Calculated properties

[r²SCAN with HSE06's shift] a-Si48Se29Te23 (remark: a learned potential made the glass): refractive index at 1550 nm = 2.657
[r²SCAN with HSE06's shift] a-Se71As16Ge13 (remark: a learned potential made the glass; this method failed a lab check: Tauc gap, between like materials): calculated E_Tauc = 1.72 eV
[r²SCAN+rVV10] amorphous Hf48Sc23Al19La10 oxide (remark: a learned potential made the glass): ρ = 6.888 g/cm3, Young's modulus E = 126 GPa, cation coordination number (mean) = 6.00, average bond length d_avg = 2.109 angstrom, formation energy = -3.66 eV/atom
[r²SCAN+rVV10] a-Y2O3-HfO2 (42.9 mol% Y2O3, balance HfO2) (remark: a learned potential made the glass): ρ = 6.962 g/cm3, Young's modulus E = 141 GPa, cation coordination number (mean) = 6.38, average bond length d_avg = 2.223 angstrom, formation energy = -3.82 eV/atom
[r²SCAN] a-Ta2O5-ZrO2 (29.1 mol% ZrO2, balance Ta2O5) (remark: a learned potential made the glass): ε(0) = 18.2
[r²SCAN] amorphous Ge25Sb20Te55 (remark: a learned potential made the glass): ε(0) = 40.7
[r²SCAN+rVV10] amorphous Ta2O5-doped TiO2 (11.1 mol% Ta2O5) (remark: a learned potential made the glass): ρ = 4.924 g/cm3, Young's modulus E = 115 GPa, cation coordination number (mean) = 5.64, average bond length d_avg = 1.941 angstrom, formation energy = -3.23 eV/atom
[r²SCAN+rVV10] a-Se53Sb29Te10Ge8 (remark: a learned potential made the glass): ρ = 5.064 g/cm3, Young's modulus E = 18.7 GPa, mean coordination number = 2.58, average bond length d_avg = 2.610 angstrom, formation energy = -0.165 eV/atom
[r²SCAN] a-Si0.74Y0.26O1.34N0.36 (remark: a learned potential made the glass): formation energy = -2.694 eV/atom
[r²SCAN] a-SiO2-B2O3-MgO-Al2O3 (22.5 mol% MgO, 14.2 mol% B2O3 and 4.1 mol% Al2O3, balance SiO2) (remark: a learned potential made the glass): ε(0) = 5.21
[r²SCAN] a-HfO2-TeO2 (38 mol% HfO2, balance TeO2) (remark: a learned potential made the glass): ε(0) = 17.2
[r²SCAN] amorphous Ni37Pt23Nb20P20 (remark: a learned potential made the glass): ρ = 11.11 g/cm3, mean coordination number = 11.4, average bond length d_avg = 2.639 angstrom, formation energy = -0.467 eV/atom